DFT results

r²SCAN predicts that the dilute limit of Zn doping in B2 rhodium aluminide (remark: it replaces Al; with a chemical potential of -2.33 eV for the replaced atom) has a solution energy relative to the elemental solute of -1.50 eV.
r²SCAN gives a dilute P solute in CoNi3Si8 in Pm-3m (remark: it replaces Si; with a chemical potential of -0.21 eV for the replaced atom) a solution energy relative to the elemental solute of 0.54 eV.